DFT results

When the gas-phase ligand exchange Ta((CH3)3CN)(N(CH3)2)3 + Al(CH3)2Cl → Ta((CH3)3CN)(N(CH3)2)2Cl + Al(N(CH3)2)(CH3)2 is calculated with ωB97X-D3(BJ), the first reactant's reacting Ta–N bond length is 2.00 Å, the Mayer bond order (MBO) of the reactive Ta–N bond in the first reactant is 1.06, the q_Hirshfeld(Ta) in the first reactant is 0.67 e, the length of the reacting Al–Cl bond in the second reactant is 2.11 Å, the second-reactant Mayer bond order for the Al–Cl bond that undergoes reaction is 1.14 and the Hirshfeld (stockholder) charge of aluminum in the second reactant is 0.58 e. We ran RPBE-D3//r²SCAN+rVV10 on EtOH adsorbed on Ge(111), with one Cl on each top Ge atom (molecular adsorption, coverage 0.80 nm⁻²) (remark: not checked against measurements) and found that its adsorbate binding energy E_b (more negative = stronger binding) is -0.24 eV. We ran ωB97M-V//r²SCAN+rVV10 on the reaction GaCl3(NMe3)2* + 3 H* (on O) → Ga vacancy holding 3 H + GaCl3(NMe3)2(g) at a top Ga atom (originally bonded to 3 O) on pristine β-Ga2O3(010) (in-plane supercell area: 1.37 nm2) (remark: not checked against measurements; a state may be metastable; the surface is metastable, as it has a lower form) and found that its ΔE_des of the etch product is 2.49 eV. We ran rev-vdW-DF2 on the reaction CH3CH2I* → CH2CH2I* + H* on Ir(111) precovered with 7.8 CO per nm² (1.03 nm² cell) (remark: this method missed its lab check on clean surfaces' barriers; the layer rearranges into a higher form than its reference, and a lower one may exist; the barrier may be too high, as the path starts above the reactants' lowest state) and found that its activation barrier relative to the adsorbed reactant is 1.67 eV and its E_a,rev (from separately adsorbed products) is 1.05 eV. We ran r²SCAN+rVV10//rev-vdW-DF2 on Mo((CH3)3CN)2(N(CH3)2)2* → Mo(CH3C(CH2)(CH3)N)((CH3)3CN)(N(CH3)2)2* + H* on Mo(321) with 5.4 CH3/nm² preadsorbed (periodic surface cell of 1.67 square nanometres) (remark: the same calculation in rev-vdW-DF2 missed its lab check on clean surfaces' barriers; the layer rearranges into a higher form than its reference, and a lower one may exist; an adsorbed state may be short-lived; the search may have missed a lower arrangement of the layer) and found that its activation barrier relative to the adsorbed reactant is 0.55 eV. We ran rev-vdW-DF2 on the band of the symmetric N-C stretch of CH3 bonded to N (one mode per cell) at the reacting site after the step SiMe3* → SiMe2* + Me* (earlier: SiMe3(NMe2) dissociates at its bond to NMe2) on clean Ru(0001) (slab model with a cell area of 1.0 nm²) (remark: not checked against measurements; the product may have lower forms) and found that its out-of-plane IR intensity per cell is 4.4 km/mol. When Li_Ga-Sn_Ga in Ga1 N1 (charge 0, spin 1/2, about C1 symmetry, nucleus: N with 3 Ga at 1.94 to 1.95 Å and 1 Li at 2.34 Å, with the most spin) is calculated with DD-PBE0 on HSE06 geometries, the ¹⁴N isotropic hyperfine coupling constant is 25.4 MHz, the axial part b of the ¹⁴N hyperfine interaction (A∥ = a_iso + 2b) is 35.2 MHz, the quadrupolar coupling constant C_Q for nitrogen-14 is 4.10 MHz and the spin density integrated over the atom's Voronoi cell is 0.755 electrons. When the homogeneous gas-phase ligand metathesis RuF5 + SiH3N(CH3)2 → Ru(N(CH3)2)F4 + SiH3F is calculated with ωB97M-V//ωB97X-D3(BJ) (remark: not checked against measurements), the 298 K activation enthalpy along the spin-quartet route from the free reactants is -168.2 kJ/mol. We ran HSE06 ΔSCF on r²SCAN+rVV10 geometries on a Ru atom (in O2Ru; bonded to 2 O, and to Cl of the surface) of reacted RuO4 (split into ClO2Ru (with Cl from the slab, on Si) and 2 × O (on Si)) on (111) face of silicon whose topmost atoms each carry a single chlorine atom (adsorption density 0.87 nm⁻²) (remark: not checked against measurements; other products may be lower; less sure, as electrons probably drifted into a level that the hole pulls down; less sure for a transition metal in a compound) and found that its Ru 3d5/2 core-level shift with respect to Ru bound to 4 O atoms in gaseous RuO4 is -7.78 eV. We ran DFT-HSE06 on Si_Al-O_i in sapphire (Al2O3) (charge 0, spin 1/2, about C1 symmetry, nucleus: O with 4 Al at 1.86 to 1.98 Å, 4.04 Å from the atom with the most spin) (remark: this charge is never the stable one) and found that its p-projected spin magnetization within the atom's PAW sphere is 0.023 electrons. We ran r²SCAN+rVV10 on the removal of one surface atom as Ni(g) on initially clean NiSi(010) (Pnma setting, b the shortest axis) after adsorption of 14.2 S/nm² (in-plane supercell area: 1.13 nm2) (remark: not checked against measurements; a rebuilt layer, which a real surface needn't reach; an upper bound; the starting surface has a lower form) and found that its ΔE_removal at the most favorable site found, with any ligands drawn from the surface is 5.36 eV. When a free-standing 3.08 nm thick (001) film of Pt2Si in I4/mmm (21 atomic layers, both faces Si-terminated) is calculated with PBEsol on rescaled r²SCAN geometries, the density of states at the Fermi level is 0.229 states/(eV atom). When an N dangling bond (backed by two Si and one Ga) (charge 0; spin moment 1 μB; 1.3 Å into the amorphous Si3N4 from the interface at the Ga face (0001) of GaN; nearest its centre are N at 0.0 Å, Si at 1.7 Å and Si at 1.8 Å) in a stack of Si3N4 on polar-face GaN is calculated with PBEsol on HSE06 geometries (remark: atoms' shifts narrowly missed their lab check; one small model of the interface; the carrier is trapped on other atoms nearby), the initial-state N 1s BE with the defect minus that without it, for one atom 2.9 Å from the defect center is -0.22 eV, the defect-induced ΔE_B(N 1s) (initial state, one atom 3.0 Å from the defect center, lower of 2 distinct values there) is -0.22 eV, the defect-induced initial-state N 1s binding-energy shift for one atom 3.0 Å from the defect center (higher-valued of 2 site types at that distance) is -0.14 eV, the defect-induced ΔE_B(N 1s) (initial state, one atom 3.1 Å from the defect center, lower of 2 distinct values there) is -0.40 eV, the defect-induced initial-state N 1s binding-energy shift for one atom 3.1 Å from the defect center (higher-valued of 2 site types at that distance) is -0.20 eV and the initial-state Ga 2p BE with the defect minus that without it, for one atom 3.1 Å from the defect center is 0.12 eV. We ran DFT-r2SCAN on CdTe (F-43m) with P on 1.56% of the Te sites (2.3×10²⁰ cm⁻³) (periodic array of neutral dopants, at the undoped r2SCAN+rVV10 lattice) (remark: the same calculation in HSE06 missed its lab check) and found that its relative spin-orbit correction to the hole conductivity mass (host bands held rigid, equal hole density) is 2 %. When Zr at the coincidence interface of Cu(111) with C-terminated 3C-SiC(-1-1-1) (one solute atom per 0.72 nm², matched at 13:9 surface cells, rotated by 13.9°, SiC strained by -1.4% and -1.4%) is calculated with DFT-PBEsol (remark: the same calculation in r2SCAN missed its lab check; an idealized interface, with no sites tried inside the SiC), the Rice-Wang change in cleavage work per impurity atom (negative when embrittling), impurity left on the Cu side of the cleaved interface is 1.71 eV. When a free-standing (101) nanofilm (thickness 0.45 nm) of tetragonal Al3 Hf1 in No. 139 (tI8 D0₂₂ lattice, 5-layer slab cut 0.90 Å above the next Al layer, Al termination top and bottom, at 300 K, current parallel to [1-1-1]) is calculated with PBEsol on rescaled r²SCAN geometries (remark: not checked against measurements), the ballistic conductance per unit width is 4.32 G₀/nm, the Sharvin conductance per unit cross section G_Sh/A is 0.749 ×10¹⁵ S/m², the per-area ballistic conductance ratio (G/A)/(G/A)_bulk is 1.54 and the σ/σ_bulk in the constant relaxation time approximation with τ = τ_bulk is 1.31.